r2SCAN-D4//ωB97X-D3(BJ) run on gas-phase oxidative addition Rh(hfac)(CO) + NH3 → RhH(hfac)(NH2)(CO), hfac: hexafluoroacetylacetonate (remark: the same calculation in ωB97M-V missed its lab check on transition metals' reaction enthalpies) finished: H(products) − H(reactants) at 298 K = -70.7 kJ mol⁻¹
PBEsol ΔSCF on r2SCAN+rVV10 geometries run on uncovered (111) face of copper, C atom (bonded to H and 2 C; one of 3 alike) of intact adsorbed benzaldehyde, coverage 1.14 per nm² (remark: its lab check passed, but had no case like this) finished: C 1s core-electron binding energy (CEBE) from E_F on a scale anchored to one measured line = 284.38 eV
PBE0-D3(BJ) run on gas-phase reaction W(NtBu)2(NMe2)2 + H2O → W(NtBu)2(NMe2)(OH) + HNMe2 (remark: not checked against measurements) finished: molar enthalpy of reaction, Δ_rH_m, at 298 K = -12.6 kJ mol⁻¹, reaction entropy at 298 K and 1 bar = 19 J/(mol K)
transition-state theory with Eckart tunneling on PBE0-D3(BJ)//ωB97X-D3(BJ) run on gas-phase oxidative addition CoCp(CO) + CH4 → CoH(CH3)Cp(CO) (remark: the same calculation in ωB97M-V missed its lab check on rates; needs a change of spin, so may be far slower; may be far slower at low pressure) finished: log10 of the high-pressure rate constant k_∞ (cm³ molecule⁻¹ s⁻¹) on the singlet potential energy surface at T = 100 °C = -26.5, log10 of the high-pressure rate constant k_∞ (cm³ molecule⁻¹ s⁻¹) on the singlet potential energy surface at T = 200 °C = -23.8, log10 of the high-pressure rate constant k_∞ (cm³ molecule⁻¹ s⁻¹) on the singlet potential energy surface at T = 300 °C = -22.0, log10 of the high-pressure rate constant k_∞ (cm³ molecule⁻¹ s⁻¹) on the singlet potential energy surface at T = 400 °C = -20.7
ωB97M-V//ωB97X-D3(BJ) run on gas-phase dissociation Co(CO)(NO)(NCMe)⁺ → Co(CO)(NCMe) + NO⁺, NCMe: acetonitrile (remark: not checked against measurements; the double hybrid and the other functionals disagree; spin-contaminated) finished: dissociation energy D_0 = 4.62 eV
RPBE at r2SCAN's lattice run on bixbyite In2O3 (No. 206), Si-for-In substitution (Si_In), charge +1, S6 symmetry (remark: further local modes may be missing) finished: average Si–O bond length over 6 bonds to the defect Si = 1.865 Å
a collision-limit estimate on r2SCAN-D4//PBE0-D3(BJ) run on gas-phase reaction Sn(NMe2)(OiPr)3 → Sn(NMe2)(OiPr)2 + OiPr (remark: not checked against measurements) finished: log10 of an upper bound on the high-pressure rate constant in s⁻¹ at 200 °C = -8.3, log10 of an upper bound on the high-pressure rate constant in s⁻¹ at 300 °C = -3.1, log10 of an upper bound on the high-pressure rate constant in s⁻¹ at 400 °C = 0.6
scalar-relativistic r2SCAN run on an isolated pair of neutral Mg and K atoms, lowest electronic state found, spin-unrestricted finished: expectation value of the total spin-squared operator S² at r = 0.125 Å = 0.75, expectation value of the total spin-squared operator S² at r = 0.15 Å = 0.75, expectation value of the total spin-squared operator S² at r = 0.2 Å = 0.75, expectation value of the total spin-squared operator S² at r = 0.25 Å = 0.75, expectation value of the total spin-squared operator S² at r = 0.3 Å = 0.75, expectation value of the total spin-squared operator S² at r = 0.35 Å = 0.75